DFT results

spinel Mg<sub>2</sub>SiO<sub>4</sub>, Co replacing Mg (Co<sub>Mg</sub>), 1-in-16 replacement by DD-RSH-CAM → computed gap between filled and empty levels 0.000 eV, net spin moment of the cell 3 μB, largest spin moment on one atom 2.791 μB
C15 Cr<sub>2</sub>Ti, Mo replacing Cr (Mo<sub>Cr</sub>), 1-in-16 replacement by vdW-DF-cx → density of states within about 0.4 eV of the Fermi level 0.686 states/eV per atom
In2GeSTe2 (P3m1) by r²SCAN → lowest optical phonon at the zone centre (negative if imaginary) 41.33 cm⁻¹
hexagonal CuLaMg (#189), neutral La antisite on the Cu site (La<sub>Cu</sub>) (9-fold site), 27-atom supercell, referenced to the pure elements by PBEsol → formation energy 1.11 eV
tetragonal RhLaMgGe<sub>2</sub> (#119), (100) face, thickness t = 12.5 Å by optB88-vdW → work function 3.67 eV
TiHf<sub>2</sub>S<sub>4</sub>Se<sub>2</sub>, neutral Se antisite on the S site (Se<sub>S</sub>) (next to 2 Hf and 1 Ti) in a sheet, 27-atom supercell, referenced to the pure elements by PET-OMat-S (machine-learned potential) → formation energy 0.35 eV
KCu2BiCl6 (R-3), neutral K vacancy, 40-atom cell by PBEsol → net spin moment of the cell 1 μB, largest spin moment on one atom 0.102 μB
trigonal Ru<sub>3</sub>Nb<sub>2</sub>Ti (#164), (11-20) face, thickness t = 6.6 Å by r2SCAN+SOC → work function 4.57 eV
monoclinic TiCoScSi<sub>2</sub> (#12) by PBEsol → formation energy -0.86 eV per atom
tetragonal MoSi<sub>7</sub>C<sub>8</sub> (#119), Ga replacing Si (Ga<sub>Si</sub>) (site 2 of 2), 1-in-14 replacement by PBEsol → substitution energy 0.84 eV
tetragonal Ag<sub>3</sub>SiTe<sub>4</sub> (#121) by HSE03 → density of states within about 0.4 eV of the Fermi level 0.483 states/eV per atom
tetragonal CuZr<sub>8</sub> (#139), (001) face, thickness t = 8.4 Å by r2SCAN+D3(BJ) → density of states within about 0.2 eV of the Fermi level 0.968 states/eV per atom